[LDA] TaAg2AsO6 (R-3, #148): mean electron mass = 0.51 m_e
[optB88-vdW] HfSiC2 (P3m1, #156), -1.5% biaxial strain in (11-20), no Poisson relaxation: mean electron mass = 0.54 m_e
[PBEsol] ThPdSn (F-43m): mean electron mass = 0.23 m_e
[PBEsol] GeTi2O6 (C222, #21) (remark: doubtful): mean electron mass = 1.54 m_e
[PBEsol] Sc5InN6 (P2/m): mean electron mass = 0.25 m_e
[r2SCAN] ordered In0.375Ga0.625P (Pm, #6): mean electron mass = 0.17 m_e
[PBEsol] 6H-silicon carbide, ε = +3% along [0001], all other strain components zero (remark: doubtful: the k-points may have missed a band edge, or a crossing of bands): mean electron mass = 0.68 m_e; vs expt.: unstrained SiC (6H, P63mc): electron mass = 0.61 m_e
[r2SCAN] ordered PbSe0.5Te0.5 (Pm, #6), biaxially strained by -1.5% in the (010) plane: mean electron mass = 0.18 m_e
[PBEsol] Zr2Au2Rb2PN3 (Fmm2, #42) (remark: doubtful): mean electron mass = 0.26 m_e
[r2SCAN+rVV10] ZnSn3O4 (P4mm) (remark: doubtful): mean electron mass = 0.52 m_e
[PBEsol] TiGe2O6 (C2, #5): mean electron mass = 1.32 m_e
[PBE] In2SiO5 (Pnma, #62): mean electron mass = 0.30 m_e
[PBE] InAlO3 (P63/mmc): mean electron mass = 0.27 m_e
[vdW-DF2] ordered SrTi0.5Zr0.5O3 (I4/m, #87) (remark: doubtful): mean electron mass = 0.78 m_e
[TPSS] ordered AsSeBr0.25Cl0.25I0.5, free-standing 2D crystal, uniaxially strained by +1.5% along a shortest lattice vector (remark: doubtful: the k-points may have missed a band edge, or a crossing of bands): mean electron mass = 0.40 m_e
[PBE] ordered In0.25Ga0.5Al0.25P (Pm, #6) (remark: doubtful): mean electron mass = 0.18 m_e
[optB88-vdW] rutile stannic oxide: mean electron mass = 0.15 m_e; vs expt.: electron mass = 0.24 m_e (rutile)
[MS2] Ta2LiAgO6 (R3, #146): mean electron mass = 1.20 m_e
[PBE] MgZn2O3 (Cmc21), +3% biaxial strain in the (001) plane, other dimensions held: mean electron mass = 0.22 m_e
[LDA] ordered In0.25Ga0.75P0.75As0.25 (Cm, #8): mean electron mass = 0.06 m_e
[PBE+U] LaBi2O4Cl (P4/mmm): mean electron mass = 0.29 m_e
[LDA] K4SbTaO6 (P3) (remark: doubtful): mean electron mass = 1.42 m_e
[vdW-DF-cx] Zn2Mg5Se7 (Immm, #71): mean electron mass = 0.38 m_e
[BLYP] In3GaScN5 (R3m): mean electron mass = 0.10 m_e
[r2SCAN] Cd3F2Br4 (I4/mmm, #139): mean electron mass = 0.29 m_e
[LDA+U] NbBiLi2O6 (Fm-3m, #225): mean electron mass = 0.28 m_e
[PBEsol+D3(BJ)] ordered Cd0.8Hg0.2S (P3m1, #156): mean electron mass = 0.10 m_e
[LDA] ordered Mg0.25Cd0.25Zn0.5O (C2, #5), C2 configuration: mean electron mass = 0.18 m_e
[PBEsol+U] ordered HfSn0.5Si0.5O4 (I-4m2, #119): mean electron mass = 0.54 m_e
[GLLB-SC] AlGaO3 (R3c, #161), biaxially strained by -3% in the (0001) plane: mean electron mass = 0.39 m_e
[LDA] BP (boron phosphide) (P-6m2, #187): mean electron mass = 0.32 m_e; vs expt.: BP (zincblende, F-43m): electron mass = 0.67 m_e (300 K)
[r2SCAN+D3(BJ)] BiAlSr2O6 (Fm-3m, #225), at a pressure of 3 GPa: mean electron mass = 0.24 m_e